Computed values

With HSE, we obtain for Hg2Pb5S4Se3 [No. 160] a theoretical band gap of 1.1 eV.